Calculated properties

transition-state theory on RPBE//r2SCAN+rVV10 run on H-passivated Si(001)-(2×1) with +1.5% biaxial in-plane strain, reaction H* + H* → H2(g) (recombinative desorption) with one atom from each of two neighbouring top atoms that aren't dimerised (SiH-H and SiH-H), 2.44 nm² cell (remark: r2SCAN+rVV10 missed its lab check on barriers; a lower path may exist) finished: log10 of the rate constant in s⁻¹ at 400 °C = -3.7, log10 of the rate constant in s⁻¹ at 600 °C = 0.7, log10 of the rate constant in s⁻¹ at 800 °C = 3.5, log10 of the rate constant in s⁻¹ at 1000 °C = 5.4
transition-state theory on RPBE//r2SCAN+rVV10 run on β-Si₃N₄(0001) substrate with reactive-site densities of 6.0 NH₂/nm² and 6.0 NH/nm², reaction N-MoCl4* + N2H4 → N-MoCl3(NHNH2)* + HCl (co-reactant's ligand exchange; following N-H* + MoCl5 → N-MoCl4* + HCl; the grafted Mo is bonded to one N of the surface; one surface proton has also moved), 1.50 nm² cell (remark: r2SCAN+rVV10 missed its lab check on barriers; a lower path may exist; the products lie above the transition state; the saddle may be that of another motion) finished: log10 of the rate coefficient in s⁻¹ for crossing the barrier out of the adsorbed state at 300 °C = 5.6, log10 of the rate coefficient in s⁻¹ for crossing the barrier out of the adsorbed state at 400 °C = 6.8
transition-state theory on ωB97M-V//r2SCAN+rVV10 with a CCSD(T) cluster correction run on α-cristobalite SiO₂(101) surface with a single-silanol density of 4.9 nm⁻², reaction OH* + EtSH → SEt* + H2O (surface group's replacement), 1.63 nm² cell (remark: not checked against measurements) finished: log10 of the rate coefficient in s⁻¹ for crossing the barrier out of the adsorbed state at 300 °C = -3.6, log10 of the rate coefficient in s⁻¹ for crossing the barrier out of the adsorbed state at 400 °C = -1.2
transition-state theory on RPBE//r2SCAN+rVV10 run on (0001)-oriented α-Al₂O₃ with a hydroxylated surface, 15.3 bridge-bonded OH per nm², reaction O-H* + HfCl4 → O-HfCl3* + HCl (first ligand exchange), 1.37 nm² cell (remark: r2SCAN+rVV10 missed its lab check on barriers) finished: log10 of the rate coefficient in s⁻¹ for crossing the barrier out of the adsorbed state at 100 °C = 2.1, log10 of the rate coefficient in s⁻¹ for crossing the barrier out of the adsorbed state at 200 °C = 4.4, log10 of the rate coefficient in s⁻¹ for crossing the barrier out of the adsorbed state at 300 °C = 5.9, log10 of the rate coefficient in s⁻¹ for crossing the barrier out of the adsorbed state at 400 °C = 7.0
transition-state theory on RPBE//r2SCAN+rVV10 run on H/Si(001)-(2×1), H-covered everywhere but the reaction site, reaction BH2* + H* → BH* + H2(g) (elimination from an adsorbed fragment; the group's H leaves with the other site's H) at neighbouring atoms of two dimers in one row (Ge-BH2 and Ge-H), 2.36 nm² cell (remark: not checked against measurements; a lower path may exist; other bonds change too; the surface rearranged as it relaxed) finished: log10 of the rate constant in s⁻¹ at 400 °C = -4.7, log10 of the rate constant in s⁻¹ at 600 °C = -0.3, log10 of the rate constant in s⁻¹ at 800 °C = 2.5, log10 of the rate constant in s⁻¹ at 1000 °C = 4.4
transition-state theory on rev-vdW-DF2//r2SCAN+rVV10 run on Ru(0001) with 8.9 O per nm² on its terrace, etch step *RuO + *O → RuO2(g) (the Ru is an adatom, and takes O from the terrace), 1.01 nm² cell (remark: not checked against measurements; the products lie above the transition state) finished: log10 of the rate constant for crossing the barrier (in s⁻¹) at 25 °C = 5.5, log10 of the rate constant for crossing the barrier (in s⁻¹) at 250 °C = 8.9, log10 of the rate constant for crossing the barrier (in s⁻¹) at 600 °C = 10.8
transition-state theory on r2SCAN+rVV10 run on Ge(001) surface with a 2×1 surface unit cell and H termination, reaction H* + H* → H2(g) (recombinative desorption; both atoms leave one Ge atom) with both atoms from the first of two neighbouring top atoms that aren't dimerised (GeH-H and SnH-H), 2.56 nm² cell (remark: this method missed its lab check on barriers) finished: log10 of the rate constant in s⁻¹ at 300 °C = -0.3, log10 of the rate constant in s⁻¹ at 400 °C = 1.8, log10 of the rate constant in s⁻¹ at 500 °C = 3.4
transition-state theory on r2SCAN+rVV10 run on Si(001)-(2×1):H with one C atom at the nearest non-bonded equivalent top-layer site to the reaction site, reaction H* + H* → H2(g) (recombinative desorption) at neighbouring atoms of two dimers in one row (Si-H and Si-H), 2.36 nm² cell (remark: this method missed its lab check on barriers) finished: log10 of the rate constant in s⁻¹ at 400 °C = -3.3, log10 of the rate constant in s⁻¹ at 600 °C = 0.7, log10 of the rate constant in s⁻¹ at 800 °C = 3.2, log10 of the rate constant in s⁻¹ at 1000 °C = 4.9
transition-state theory on rev-vdW-DF2//r2SCAN+rVV10 run on otherwise clean GaAs(110), reaction AsH2* → AsH* + H* (decomposition of an adsorbed fragment; the group's H moves to a surface As atom that is three or more bonds from its site, and its As atom bonds to a surface As atom that is three or more bonds from its site) at two bonded surface atoms (Ga-AsH2 and As-H), 1.35 nm² cell (remark: r2SCAN+rVV10 missed its lab check on barriers; a lower path may exist) finished: log10 of the rate constant in s⁻¹ at 400 °C = 2.1, log10 of the rate constant in s⁻¹ at 550 °C = 4.0, log10 of the rate constant in s⁻¹ at 700 °C = 5.4
transition-state theory on r2SCAN+rVV10 run on Al(111) whose terrace holds 3.6 Cl atoms per nm², etch step *AlCl2 + *Cl → AlCl3(g) (the Al is an adatom, and takes Cl from the terrace), 1.10 nm² cell (remark: not checked against measurements; the products lie above the transition state) finished: log10 of the rate constant for crossing the barrier (in s⁻¹) at 25 °C = 10.6, log10 of the rate constant for crossing the barrier (in s⁻¹) at 250 °C = 11.4, log10 of the rate constant for crossing the barrier (in s⁻¹) at 600 °C = 11.9
transition-state theory on r2SCAN+rVV10 run on adsorbate-free Ge-terminated Si(001) surface with 2×1 periodicity, reaction C (adatom) + Ge (top layer) → C (top layer) + Ge (adatom) (an adatom's exchange into the top layer), 2.36 nm² cell (remark: not checked against measurements) finished: log10 of the rate constant in s⁻¹ at 400 °C = 6.9, log10 of the rate constant in s⁻¹ at 600 °C = 8.2, log10 of the rate constant in s⁻¹ at 800 °C = 9.1, log10 of the rate constant in s⁻¹ at 1000 °C = 9.6
transition-state theory on HSE06-D3(BJ)//r2SCAN+rVV10 run on fluorinated monoclinic ZrO2(-111), with 18.0 F per nm², ligand transfer F* + AlCl(CH3)2 → Cl* + AlF(CH3)2, which hands Cl to a top Zr atom (originally bonded to 5 F and 3 O), 1.33 nm² cell (remark: r2SCAN+rVV10 missed its lab check on barriers; a higher saddle may lie on the way; the barrier may be largely the molecule's release from another site; the products lie above the transition state; the starting site has a lower form; the surface is metastable, as it has a lower form) finished: log10 of the unimolecular rate constant in s⁻¹ at 150 °C, adsorbed state to transition state = 2.7, log10 of the unimolecular rate constant in s⁻¹ at 250 °C, adsorbed state to transition state = 4.7, log10 of the unimolecular rate constant in s⁻¹ at 350 °C, adsorbed state to transition state = 6.0
transition-state theory on rev-vdW-DF2//r2SCAN+rVV10 run on Mo(110) whose terrace holds 5.4 Cl atoms per nm², etch step *MoCl2 + *Cl → MoCl3(g) (the Mo is an adatom, and takes Cl from the terrace), 1.12 nm² cell (remark: not checked against measurements; a structure isn't fully relaxed; the products lie above the transition state) finished: log10 of the rate constant for crossing the barrier (in s⁻¹) at 25 °C = -2.3, log10 of the rate constant for crossing the barrier (in s⁻¹) at 250 °C = 4.4, log10 of the rate constant for crossing the barrier (in s⁻¹) at 600 °C = 7.9
transition-state theory on rev-vdW-DF2//r2SCAN+rVV10 run on W(110) whose terrace holds 0.9 Cl atoms per nm², etch step *W + *Cl → WCl(g) (the W is an adatom, and takes Cl from the terrace), 1.13 nm² cell (remark: not checked against measurements; a higher saddle may lie on the way; the products lie above the transition state) finished: log10 of the rate constant for crossing the barrier (in s⁻¹) at 25 °C = 3.8, log10 of the rate constant for crossing the barrier (in s⁻¹) at 250 °C = 7.9, log10 of the rate constant for crossing the barrier (in s⁻¹) at 600 °C = 10.0
transition-state theory on rev-vdW-DF2//r2SCAN+rVV10 run on amorphous InGaZnO₄ with 6.9 OH/nm², reaction O-H* + MoO2Cl2 → O-MoO2Cl* + HCl (first ligand exchange), 1.16 nm² cell (remark: r2SCAN+rVV10 missed its lab check on barriers; one patch of a glass that a learned potential made; the products lie above the transition state) finished: log10 of the rate coefficient in s⁻¹ for crossing the barrier out of the adsorbed state at 100 °C = 5.1, log10 of the rate coefficient in s⁻¹ for crossing the barrier out of the adsorbed state at 200 °C = 6.7, log10 of the rate coefficient in s⁻¹ for crossing the barrier out of the adsorbed state at 300 °C = 7.7, log10 of the rate coefficient in s⁻¹ for crossing the barrier out of the adsorbed state at 400 °C = 8.5
transition-state theory on rev-vdW-DF2//r2SCAN+rVV10 run on GaN (000-1) surface, 2×2, Ga adatoms, otherwise adsorbate-free, reaction AlCl3(g) → AlCl2* + Cl* (dissociative adsorption; AlCl2 goes to the N rest atom and Cl to the Ga adatom) at an adatom and the nearest rest atom (bare Ga and bare N), 1.05 nm² cell (remark: r2SCAN+rVV10 missed its lab check on barriers) finished: log10 of the rate coefficient in s⁻¹ for crossing the barrier out of the adsorbed state at 700 °C = 10.2, log10 of the rate coefficient in s⁻¹ for crossing the barrier out of the adsorbed state at 900 °C = 10.8, log10 of the rate coefficient in s⁻¹ for crossing the barrier out of the adsorbed state at 1100 °C = 11.1